Calculated properties

* 4H-CSi (P6_3mc), point defect Fe_Si, 4H polytype, charge -2, spin 2, on the hexagonal site of Si, about Cs symmetry, nucleus: Si with 4 C at 1.82 to 1.91 Å, 3.07 Å from the atom with the most spin, mean of 2 alike, the higher in isotropic coupling's size of 2 such: PBEsol on HSE06 geometries (remark: sensitive to the k-mesh; the isotropic part lacks core polarization) isotropic ²⁹Si hyperfine coupling a -5.60 MHz, axial ²⁹Si hyperfine coupling b (A∥ = a + 2b) -0.60 MHz